Se incorporated on the P sublattice (site 3 of 3) in Ga2PAs (C2, monoclinic) (site fraction 1/9) was studied in GGA-PBE (remark: doubtful), where its substitution energy E_sub equals 0.36 eV.